Simulation summary

## alpha-quartz SiO2 (space group P3221), interstitial C, charge -1, spin 1/2, about C1 symmetry, nucleus: O with 2 Si at 1.61 to 1.63 Å, 2.87 Å from the atom with the most spin, the lower in isotropic coupling's size of 2 such
PBEsol on HSE06 geometries results
¹⁷O isotropic hyperfine coupling constant: -3.72 MHz
¹⁷O axial hyperfine parameter b with A∥ = a + 2b: -1.67 MHz
nuclear quadrupole coupling constant of ¹⁷O: -4.96 MHz
integrated spin magnetization in the atom's Voronoi volume: 0.013 electrons

## amorphous InGaZnO4 with a low mass density of 5.53 g cm⁻³, Ga atom (bonded to 4 O; 3.62 Å from the defect) at interstitial H (charge -1; as a hydroxyl; nearest metals Ga at 2.4 Å, In at 2.8 Å, In at 2.8 Å, Ga at 2.9 Å and Zn at 2.9 Å)
r2SCAN results
remark: not checked against measurements; a learned potential made the glass; it may ionize in a larger cell; metals trap two of the electrons, and in HSE06 such forms are almost never as stable as charge +1; includes a lasting rearrangement of the glass; without the cell's charged background, about 0.2 eV higher per unit of positive charge; with the core hole its sign may differ
initial-state gallium 1s core-electron binding energy minus its mean value in the film without defects: 0.26 eV
initial-state gallium 1s core-electron binding energy minus that of the same atom without the defect: -0.01 eV

## dissociation step *CCHOH → *CHC + *OH on the (0001) facet of Ru
r2SCAN+rVV10//rev-vdW-DF2 results
remark: the same calculation in rev-vdW-DF2 missed its lab check
activation barrier relative to the adsorbed reactant: 0.65 eV

## non-crystalline HfO2 with 6.7 surface OH groups per square nanometer, reaction APTES → C9H22NO3Si* + H* (by N-H scission; APTES = (3-aminopropyl)triethoxysilane), 1.19 nm² cell
rev-vdW-DF2//r2SCAN+rVV10 results
remark: not checked against measurements; one patch of a glass that a learned potential made
reaction energy from the separated reactants to the adsorbed products, with the surface annealed: -0.87 eV